Calculated properties

At the r2SCAN+rVV10 level, CaPtSb (Pnma) shows an elongation of the Wulff shape of 1.01, a flatness of the equilibrium crystal habit of 1.19, a proportion of the equilibrium particle surface occupied by the dominant facet type of 34 %, a mean surface energy of the equilibrium morphology of 1.025 J m-2, a formation energy of a 5-nanometer particle of -0.899 eV/atom and a sphericity of the Wulff shape of 0.95.
At the DFT-r2SCAN level, ziesite (copper(II) pyrovanadate) shows an elongation of the Wulff shape of 1.1, a flatness of the equilibrium crystal habit of 1.18, a proportion of the equilibrium particle surface occupied by the dominant facet type of 29 %, a mean surface energy of the equilibrium morphology of 0.58 J m-2, a formation energy of a 5-nanometer particle of -1.825 eV/atom and a sphericity of the Wulff shape of 0.92.